Q: What does GFN1-xTB (tight binding) give for Pb6SSe3Te2 in Pm (-1.5% uniaxial strain along [001])?
A: The volume is 26.9 Å³/atom.